DFT results

adsorbate-free Al(111), Ru atom (in O3Ru; bonded to 3 O, and to Al of the surface) of reacted RuO4 (split into O3Ru (on Al) and O (on Al)), surface coverage 0.91 nm⁻²
functional: PBEsol ΔSCF on r2SCAN+rVV10 geometries
remark: not checked against measurements; other products may be lower; less sure for a transition metal in a compound
EB(Ru 3d5/2) + Φ(adsorbate-free surface) − EB(Ru 3d5/2 of Ru bonded to 4 O in gas-phase RuO4): -10.38 eV